Simulation summary

HSE06 + SOC gives In0.25Ga0.75As0.0625Sb0.9375/AlAs0.1875Sb0.8125 on a (001) GaSb substrate an electron barrier from the first layer into the second of 0.509 eV, a hole barrier from the first layer into the second of 0.586 eV, a theoretical first layer's gap of 0.345 eV and a theoretical second layer's gap of 1.44 eV.
r2SCAN+rVV10 predicts that the body-centered tetragonal In(101)/trigonal HfS2(0001) interface has a shortest distance across of 2.97 Å and an interface dipole of -1.29 eV.
r2SCAN predicts that C5 Ga1 Hf4 Mo2 (P63/mmc) has a density of 11.28 g/cm³, an energy above competing phases of 21 meV/atom, a cohesive energy of 7.23 eV/atom and a states at Fermi level of 0.24 per eV per atom.
r2SCAN+rVV10 with HSE06 band edges gives a hexagonal AlN(0001)B/4H SiC(0001)A junction, coincidence cell 3 a valence offset (film less substrate) of -2.46 eV and a conduction offset (film less substrate) of 0.0410 eV.
r2SCAN+rVV10 gives the orthorhombic PtGe(001)/cubic NaCl(100) interface a shortest distance across of 2.89 Å and an interface dipole of 0.730 eV.
r2SCAN predicts that Zr3NbO (Pm-3m) has a density of 7.03 g/cm³, an energy above competing phases of 96 meV/atom, a cohesive energy of 6.39 eV/atom and a states at Fermi level of 0.54 per eV per atom.
r2SCAN+rVV10 with HSE06 band edges predicts that a cubic SrF2(111)/hexagonal CaAgAs(0001) junction, coincidence cell 2 has a valence offset (film less substrate) of -7.38 eV.
r2SCAN+rVV10 gives the 2D heterostructure BiTeBr/phosphorene (remark: unreliable, as it has next to no gap) a binding energy of 12.8 meV/Å², a spacing of 3.43 Å and an interface dipole of -0.00269 eV.
r2SCAN+rVV10 gives Ge1 In1 O6 Sb1 (P321) a net moment of 0.00 μB/atom.
r2SCAN+rVV10 gives the hexagonal MoSe2(0001)/cubic BeS(111)B interface a work of separation of 0.500 J/m², a shortest distance across of 2.30 Å and an interface dipole of -0.832 eV.
HSE06 + SOC gives Si0.5Ge0.5/Si0.625Ge0.375 on a (001) Si substrate an electron barrier from the first layer into the second of -0.0540 eV, a hole barrier from the first layer into the second of 0.129 eV, a theoretical first layer's gap of 0.781 eV and a theoretical second layer's gap of 0.856 eV.
r2SCAN gives C1 Hf3 P1 (Cmcm) a density of 12.10 g/cm³, an energy above competing phases of -23 meV/atom, a cohesive energy of 7.15 eV/atom and a states at Fermi level of 0.34 per eV per atom.